First-principles data

Formula & System & Functional & Remark & Result \\
\hline
Al/Ir-terminated IrAl(110) with adsorbed Al(CH2CHCH2)I2 & - & RPBE//rev-vdW-DF2 & the same calculation in rev-vdW-DF2 missed its lab check on binding energies & adsorption free energy in the harmonic approximation at 200 °C and 10 Pa -0.38 eV; adsorption free energy in the harmonic approximation at 300 °C and 10 Pa -0.06 eV; adsorption free energy in the harmonic approximation at 400 °C and 10 Pa 0.25 eV \\
short-circuited SrRuO3/BaTiO3/SrRuO3 (001) capacitor with a tetragonal P4mm film and RuO2-terminated electrodes & 25 cation planes thick, ending in BaO, cubic perovskite SrRuO3 strained to fit the film, abrupt single-domain model, planes counted from the interface that the polarization points away from & r²SCAN+rVV10 & not checked against measurements & layer-averaged cation Bader charge (cation layer 1) 1.57 e; layer-averaged cation Bader charge (cation layer 2) 2.29 e; layer-averaged cation Bader charge (cation layer 3) 1.56 e; layer-averaged cation Bader charge (cation layer 4) 2.30 e; layer-averaged cation Bader charge (cation layer 5) 1.56 e; layer-averaged cation Bader charge (cation layer 6) 2.30 e \\
amorphous In-Ga-Zn oxide (In:Ga:Zn = 1:3:2) & O atom (bonded to 1 In and 3 Zn; 2.68 Å from the defect) at an O vacancy holding one H (charge +1; as H on metal; the missing O was bonded to 1 Ga and 3 Zn; nearest metals Ga at 1.7 Å, Zn at 2.1 Å, Zn at 2.1 Å, Zn at 2.3 Å and Ga at 3.0 Å) & DFT-r2SCAN & such values missed their lab check; a learned potential made the glass; the sign means little, as η is near 1 & nuclear quadrupole coupling constant C_Q of ¹⁷O -2.40 MHz; quadrupolar asymmetry 0.93 \\
O vacancy near the interface of SiO2 on Si-strained Si0.75Ge0.25(001) & 4.5 Å from interface 2 in a-SiO2, coordinated by 2 Si & DFT-r2SCAN & one site in one model; one charge is only metastable; the same calculation in HSE06 missed its lab check & ε(+1/0) − E_VBM, Si0.75Ge0.25 -2.29 eV \\
non-crystalline In–Ga–Zn oxide with [In]:[Ga]:[Zn] = 10:1:1 & O atom (bonded to 3 In at 2.04 to 2.09 Å), quenched, defect-free, sample ID 4 & HSE06 on r²SCAN geometries & such values missed their lab check; a learned potential made the glass; the sign means little, as η is near 1 & nuclear quadrupole coupling constant C_Q of ¹⁷O 2.25 MHz \\
amorphous InGaO_x (In/Ga = 1/5) & Ga atom (neighbours O at 1.93, 1.94, 1.97 and 2.03 Å; H at 1.58 Å; nearest metal Ga at 2.73 Å; 1.58 Å from the defect) at an O vacancy holding two H (charge 0; as two H on metals; the missing O was bonded to 3 Ga; nearest metals Ga at 2.0 Å, Ga at 2.0 Å, Ga at 2.5 Å, Ga at 3.2 Å and Ga at 3.6 Å) & LAK on r²SCAN geometries & such values missed their lab check; a learned potential made the glass; the sign means little, as η is near 1 & nuclear quadrupole coupling constant C_Q of ⁷¹Ga -29.3 MHz; quadrupolar asymmetry 0.96 \\
gaseous Zr(iPr)Cl3 & name: trichloro(isopropyl)zirconium & ωB97M-V//ωB97X-D3(BJ) & - & energy change of the cation on relaxation from the neutral geometry -0.77 eV; energy of the relaxed anion relative to the anion at the neutral geometry -0.54 eV \\
YAG (Y3Al5O12) & W_i & DFT-HSE06 & a lower state may be missing; this method missed its lab check on levels & zero-phonon energy for hole capture at a centre of charge +3 3.28 eV; Franck–Condon shift for hole capture at charge +3 1.15 eV; average phonon energy ⟨ħω⟩ for hole trapping at a defect of charge +3 85 meV; classical hole capture barrier (q = +3) 0.99 eV; emission peak energy for radiative hole capture in charge state +3 2.13 eV; PL band width W(300 K) for hole capture by the +3 state 0.76 eV \\